DFT results

## hexagonal Ru (0001) with a hexagonal Mo₂GaC (0001) overlayer, fit 2
r2SCAN+rVV10 results
interface separation energy: 5.61 J m-2
shortest interatomic distance across the interface: 2.47 Å
contact potential difference (CPD): -0.411 eV

## cubic SrZrO₃ (110) with a monoclinic Cu₆Sn₅ (100) overlayer
r2SCAN+rVV10 results
remark: this method failed a lab check: work of separation
interface separation energy: 0.901 J m-2

## Fm-3m TaC(100) on P63/mmc Zr(10-11)
r2SCAN+rVV10 results
interface separation energy: 3.79 J m-2
shortest interatomic distance across the interface: 2.26 Å
contact potential difference (CPD): -0.193 eV

## cubic InP (110) with an orthorhombic CaCl₂ (110) overlayer
r2SCAN+rVV10 results
interface separation energy: 0.423 J m-2
shortest interatomic distance across the interface: 2.63 Å
interfacial dipole energy: 0.377 eV

## Pm-3m SrMg(110) on Fm-3m Au(111), fit 3
r2SCAN+rVV10 results
interface separation energy: 2.42 J m-2
shortest interatomic distance across the interface: 2.60 Å
contact potential difference (CPD): -2.27 eV

## bilayer of CdPSe₃
r2SCAN+rVV10 results
remark: this method failed a lab check: work of separation
separation work: 0.250 J m-2

## tetragonal AlGaAs₂ (100) [zincblende (110)] with a hexagonal YSF (101̄0) overlayer
r2SCAN+rVV10 results
interface separation energy: 0.893 J m-2
shortest interatomic distance across the interface: 2.27 Å
interfacial dipole energy: -0.135 eV

## tetragonal BaWO₄ (001) with a CsCl-type YAg (100) overlayer
r2SCAN+rVV10 results
remark: this method failed a lab check: work of separation
interface separation energy: 1.13 J m-2

## R-3 MgTiO3(10-14) on I-42d CuGaS2(110)
r2SCAN+rVV10 results
interface separation energy: 0.899 J m-2
shortest interatomic distance across the interface: 1.90 Å
interfacial dipole energy: -0.825 eV

## tetragonal Ta₅Ge₃ (110) with a hexagonal Hf (101̄1) overlayer
r2SCAN+rVV10 results
interface separation energy: 4.06 J m-2
shortest interatomic distance across the interface: 2.68 Å
contact potential difference (CPD): -0.0903 eV

## cubic K₂PdCl₆ (111) with a cubic Fe (111) overlayer
r2SCAN+rVV10 results
remark: this method failed a lab check: work of separation
interface separation energy: 1.84 J m-2

## rhombohedral NdAlO₃ (101̄1) with a face-centered cubic Al (111) overlayer
r2SCAN+rVV10 results
remark: this method failed a lab check: work of separation
interface separation energy: 1.10 J m-2

## orthorhombic Rb₂PtS₂ (001) with a rhombohedral NaHoS₂ (101̄4) overlayer, fit 3
r2SCAN+rVV10 results
interface separation energy: 0.250 J m-2
shortest interatomic distance across the interface: 3.26 Å
interfacial dipole energy: 0.951 eV

## SiC (111)B (F4̄3m) with a rhombohedral Ca₂Pt₃O₈ (0001) overlayer
r2SCAN+rVV10 results
interface separation energy: 1.99 J m-2
shortest interatomic distance across the interface: 1.95 Å
interfacial dipole energy: -4.15 eV

## palmierite-type Ba₃V₂O₈ (0001) with a face-centered cubic Al (111) overlayer
r2SCAN+rVV10 results
remark: this method failed a lab check: work of separation
interface separation energy: 0.435 J m-2

## orthorhombic perovskite BaTiO₃ (100) with a double perovskite Ca₃WO₆ (001) overlayer
r2SCAN+rVV10 results
interface separation energy: 2.97 J m-2
shortest interatomic distance across the interface: 1.82 Å
interfacial dipole energy: -1.81 eV

## trigonal TiS₂ (0001) with an orthorhombic Pd₇Se₄ (010) overlayer
r2SCAN+rVV10 results
remark: this method failed a lab check: work of separation
interface separation energy: 1.16 J m-2

## Fm-3m Au(100) on I4/mmm Rb2HgO2(001)
r2SCAN+rVV10 results
remark: this method failed a lab check: work of separation
interface separation energy: 0.439 J m-2

## Fm-3m Ag(111) on Fm-3m YN(100)
r2SCAN+rVV10 results
remark: this method failed a lab check: work of separation
interface separation energy: 1.15 J m-2

## Cmm2 V2MoO8(010) on P63mc ZnS(10-10) [4H polytype]
r2SCAN+rVV10 results
interface separation energy: 1.00 J m-2
shortest interatomic distance across the interface: 1.91 Å
interfacial dipole energy: 0.470 eV

## cubic Si (100) with a tetragonal KN₃ (112) overlayer, fit 2
r2SCAN+rVV10 results
interface separation energy: 0.647 J m-2
shortest interatomic distance across the interface: 1.89 Å
interfacial dipole energy: -2.89 eV

## rhombohedral AlF₃ (101̄4) with a tetragonal AlInP₂ (100) [zincblende (110)] overlayer
r2SCAN+rVV10 results
interface separation energy: 1.05 J m-2
shortest interatomic distance across the interface: 1.80 Å
interfacial dipole energy: -1.49 eV

## I4/mmm In(101) on Pm-3m Ni3Ge(111), fit 2
r2SCAN+rVV10 results
interface separation energy: 2.16 J m-2
shortest interatomic distance across the interface: 2.48 Å
contact potential difference (CPD): -1.08 eV

## Im-3m Na(110) on P-3m1 PtTe2(0001)
r2SCAN+rVV10 results
interface separation energy: 0.879 J m-2
shortest interatomic distance across the interface: 2.97 Å
contact potential difference (CPD): -1.55 eV